r²SCAN run on LuCoGe (space group Pnma) finished: N(EF) = 0.36 per eV per atom
r²SCAN run on lanthanum hexaboride (space group Pm-3m) finished: N(EF) = 0.11 per eV per atom
r²SCAN+U+rVV10 run on Mn2AuI8 (space group C2/m) finished: N(EF) = 0.20 per eV per atom
r²SCAN run on Ba2Pt6GeSi (space group C2/m) finished: N(EF) = 0.26 per eV per atom
r²SCAN run on Y4PtIn12 (space group Im-3m) finished: N(EF) = 0.22 per eV per atom
r²SCAN run on Ag3Zn3Ga2 (space group C2/m) finished: N(EF) = 0.21 per eV per atom
r²SCAN run on Pd12InSn3 (space group P4/mmm) finished: N(EF) = 0.50 per eV per atom
r²SCAN run on Co3NiSi4 (space group R3) finished: N(EF) = 0.41 per eV per atom
r²SCAN run on La3RhIn3Ge2 (space group P-62m) finished: N(EF) = 0.34 per eV per atom
r²SCAN run on LaSc3Co (space group Pm-3m) finished: N(EF) = 0.98 per eV per atom
r²SCAN run on Zr2Cu2Sn (space group P4/mbm) finished: N(EF) = 0.41 per eV per atom
r²SCAN run on NbRhSi (space group Pnma) finished: N(EF) = 0.19 per eV per atom
r²SCAN run on Ta5Mn4P4 (space group I4/m) finished: N(EF) = 0.49 per eV per atom
r²SCAN run on Pt5AgAs (space group P4/mmm) finished: N(EF) = 0.65 per eV per atom
r²SCAN run on NiMn2N2 (space group C2/m) finished: N(EF) = 0.50 per eV per atom
r²SCAN run on ThRh2Cd (space group P4/mmm) finished: N(EF) = 0.23 per eV per atom
r²SCAN run on Hf4GeSb7 (space group Pm) finished: N(EF) = 0.29 per eV per atom
r²SCAN run on Co4Ga3Al (space group P4/mmm) finished: N(EF) = 0.30 per eV per atom
r²SCAN run on La3Ag5Zn6 (space group Immm) finished: N(EF) = 0.49 per eV per atom
r²SCAN run on LuPdCuCd (space group F-43m) finished: N(EF) = 0.47 per eV per atom
r²SCAN run on MgMnCu4Al2 (space group I4_1/amd) finished: N(EF) = 0.26 per eV per atom
r²SCAN run on TiTa2Be9 (space group R-3m) finished: N(EF) = 0.32 per eV per atom
r²SCAN run on CaNiPdGa2 (space group I-4m2) finished: N(EF) = 0.52 per eV per atom
r²SCAN run on Y4Ru3Rh (space group Pmmm) finished: N(EF) = 0.56 per eV per atom